When Eu2BO3I (P21/c) is calculated with PBE+U, the largest spin moment on one atom is 6.730 μB.